Crystal & Space group & System & Theory & Remark & Electron affinity (EA) [eV] & experiment \\
\hline
LiSrP(112̄0) slab & P6₃/mmc, #194 & d_slab = 4.3 Å & DFT-HSE06 & - & 1.85 & - \\
Ca₂GeS₄(010) slab & Fddd, #70 & d_slab = 12.1 Å & DFT (LDA) & - & 4.16 & - \\
Cd₃SSe₂(101̄0) slab & P6₃mc, #186 & d_slab = 3.7 Å & DFT-PBEsol & - & 3.84 & - \\
Hg₂InSe(010) slab & C2/m, #12 & d_slab = 10.2 Å & DFT-r2SCAN & - & 4.37 & - \\
YCuOSe(100) slab & P4/nmm, #129 & d_slab = 5.8 Å & DFT-PBEsol & - & 2.90 & - \\
Y₂Cu₂GeSn(112̄0) slab & P3m1, #156 & d_slab = 4.4 Å & BEEF-vdW & - & 3.62 & - \\
NiO₂ & - & nanosheet & DFT-HSE06 & - & 6.56 & - \\
KMnCl₃(100) slab & P4/mbm, #127 & d_slab = 10.3 Å & TPSS & not the ground state & 3.98 & - \\
InSb₃S₆ & Cmc2₁, #36 & nanosheet, 1L nanosheet & sX-LDA & - & 4.56 & - \\
As₂Se₃ & - & nanosheet & PBEsol+D3 & - & 4.75 & - \\
ScTeI & Pmmn & sheet, 2 layers & r2SCAN+rVV10 & - & 4.39 & - \\
Li₂PbO₃ & - & film, in (010) orientation,, ≈14 Å thick, Pb → Cr substitution at the outermost Pb sites & vdW-DF-cx & - & 4.91 & - \\
LaSF(112̄0) slab & P6̄m2, #187 & d_slab = 16.4 Å & DFT-HSE06 & - & 2.95 & - \\
Li₂SnF₆(001) slab & P4₂/mnm, #136 & d_slab = 18.4 Å & DFT (LDA) & - & 3.74 & - \\
InGaPSb & Cm & (010) surface, 8.5 Å film & DFT-HSE06 & - & 3.67 & - \\
AgInSeTe & Cc & (010) surface, 4.4 Å film & DFT-PBEsol & - & 3.97 & - \\
Rb₂NaMnO₄(010) slab & P2₁/m, #11 & d_slab = 14.9 Å & DFT-PBEsol & - & 2.59 & - \\
InGa3Se4 & Cm & sheet, 1 layer & r2SCAN+D3(BJ) & doubtful & 3.88 & - \\
Mg6SSe5 & C2/m & (010) surface, 5.7 Å film & HSEsol & - & 4.14 & - \\
antipolar orthorhombic ZrO₂(010) slab & - & d_slab = 10.0 Å & DFT-PBEsol & - & 3.60 & ZrO2 (phase not stated): electron affinity 2.07 eV \\
SrCaHgP₂(110) slab & Cmc2₁, #36 & d_slab = 12.3 Å & DFT-r2SCAN & - & 2.15 & - \\
YSiO(112̄0) slab & R3̄m, #166 & d_slab = 7.5 Å & HISS & - & 3.56 & - \\
PbZnSeTe & P3m1, #156 & nanosheet, 3 ML & HSE06+D3 & doubtful & 4.45 & - \\
MgAg₂SiSSe₃(010) slab & Cm, #8 & d_slab = 4.1 Å & DFT-HSE06 & - & 3.13 & - \\
MgCd₂Hg₂Te₅(112̄0) slab & R3m, #160 & d_slab = 9.2 Å & MS1 & - & 4.00 & - \\
Cd₂Hg₃S₂Te₃(112̄0) slab & R3m, #160 & d_slab = 8.8 Å & DFT-PBEsol & - & 4.32 & - \\
Sc₃InGaN₅(010) slab & Imm2, #44 & d_slab = 6.8 Å & DFT-PBEsol & - & 3.24 & - \\
CdHg₄SSe₄(010) slab & Imm2, #44 & d_slab = 8.6 Å & MS0 & - & 4.68 & - \\
Ge₂Si(100) slab & Cmc2₁, #36 & slab thickness 11.8 Å, H-passivated & DFT-HSE06 & - & 3.15 & - \\
PbGeI₄ & C2/m, #12 & nanosheet, 3 ML & HISS+SOC & - & 4.08 & - \\
SrS₃(100) slab & Aea2, #41 & d_slab = 13.5 Å & HISS & - & 2.72 & - \\
LiBa₂AgP₂(112̄0) slab & P6̄m2, #187 & d_slab = 11.1 Å & N12 & - & 2.32 & - \\